Task: estimate the r²SCAN result for Mg3Ag2Au (P-3m1).
Answer: ε1 at 633 nm -16 and ε″(633 nm) 21

Task: estimate the HSE06 result for Ag2SnTeS2 (Imm2).
Answer: calculated band gap 0.94 eV

Task: estimate the r2SCAN+rVV10 result for BaBi3 (C2/m).
Answer: resistivity–mean free path product along the worst axis 107 ×10⁻¹⁶ Ω m²

Task: estimate the r2SCAN+rVV10 result for Y4SbTeSe2 (P2/m).
Answer: average Bader volume of Y 16.6 Å³, average Bader volume of Sb 40.2 Å³, average Bader volume of Te 39.6 Å³ and average Bader volume of Se 32.4 Å³